DFT results

hexagonal barium manganese zirconium oxide Ba3Mn2ZrO9 in P63/mmc by r2SCAN+U -> mean on site force constant (Ba) 107 N/m, mean on site force constant (Mn) 437 N/m, mean on site force constant (Zr) 342 N/m, mean on site force constant (O) 179 N/m
rhombohedral lithium tantalum niobium oxide Li4Ta3NbO12 in R3, calculated at 300 K by r2SCAN -> frequency below which heat is carried (50%) 71 cm-1, frequency below which heat is carried (90%) 144 cm-1
monoclinic mercury tungsten oxide Hg2WO4 in C2/c by r2SCAN -> highest polar longitudinal frequency 919 cm-1
orthorhombic yttrium tungsten nitride YWN3 in Ama2, hole transport by r2SCAN with spin–orbit coupling -> Seebeck coefficient at 900 K (doping 1e+18 per cm³) 784 μV/K, Seebeck coefficient at 900 K (doping 1e+19 per cm³) 585 μV/K, Seebeck coefficient at 900 K (doping 1e+20 per cm³) 387 μV/K, Seebeck coefficient at 900 K (doping 1e+21 per cm³) 188 μV/K
orthorhombic zirconium oxide ZrO2 in Pca21 by r2SCAN -> percent change of axes for 1 percent of volume (a) 0.37, percent change of axes for 1 percent of volume (b) 0.29, percent change of axes for 1 percent of volume (c) 0.35
triclinic K2Co(SeO4)2·2H2O in P-1 by r2SCAN+U (remark: without LO-TO splitting) -> highest zone-center phonon frequency 3565 cm-1
monoclinic strontium tantalum oxide Sr3Ta2O8 in C2/c, calculated at 300 K by r2SCAN -> lattice thermal conductivity 4.0 W/(m K), isotopically pure lattice thermal conductivity 4.0 W/(m K), lattice thermal conductivity in 100 nm grains 2.6 W/(m K), lattice thermal diffusivity 1.9 mm²/s, isochoric heat capacity 2.14 MJ/(m³ K), heat capacity weighted anharmonic linewidth percent of frequency 2.5
4H-NbSe2 in P-6m2 by r2SCAN+rVV10 -> rms displacement at 298 K (Nb, c) 0.088 Å, rms displacement at 298 K (Nb, perpendicular to c) 0.074 Å, rms displacement at 298 K (Se, c) 0.083 Å, rms displacement at 298 K (Se, perpendicular to c) 0.080 Å